Simulation summary

Within PBEsol, AgNaSn2Br6 (No. 146) is found to have a reciprocal of the direction-averaged inverse hole effective mass of 0.756 m₀, a Voigt–Reuss–Hill shear modulus of 3.88 GPa, an aggregate Young's modulus Y (VRH) of 10.99 GPa, an elastic constant C11 of 25.28 GPa and an elastic constant C12 of 20.07 GPa.
LiNbOsSn (No. 216) was studied in r²SCAN, where its reciprocal of the direction-averaged inverse hole effective mass equals 0.479 m₀.
Within PBEsol, ordered Cd0.4Zn0.6S0.8Se0.2 (No. 44) is found to have a reciprocal of the direction-averaged inverse hole effective mass of 0.328 m₀, a Voigt–Reuss–Hill shear modulus of 24.94 GPa, an aggregate Young's modulus Y (VRH) of 66.74 GPa, a ν (Hill average) of 0.338 and a longitudinal wave velocity of the polycrystalline aggregate of 4.622 km/s.
Ra4As3PH4 (No. 160) was studied in r2SCAN+D3(BJ), where its reciprocal of the direction-averaged inverse hole effective mass equals 0.325 m₀.
Within LDA, BiTeF (No. 186) is found to have a reciprocal of the direction-averaged inverse hole effective mass of 0.520 m₀.
Within AK13, CsAg2TlCl4 (No. 10) (remark: doubtful) is found to have a reciprocal of the direction-averaged inverse hole effective mass of 2.197 m₀.
Within r2SCAN+rVV10, CdAl4Sb4S (R3m) is found to have a reciprocal of the direction-averaged inverse hole effective mass of 0.235 m₀.
K3H2F (No. 164) was studied in WC (remark: doubtful), where its reciprocal of the direction-averaged inverse hole effective mass equals 2.499 m₀.